Simulation summary

1. delafossite LaCuO₂ (space group R-3m, rhombohedral), (10-10)-plane biaxial strain: +1.6%: HSE theoretical band gap 3.88 eV
2. tetragonal Sc₄Hf₂TlIn (space group P4/mmm, tetragonal), (001)-plane biaxial strain: +0.75%: r²SCAN theoretical band gap 0.00 eV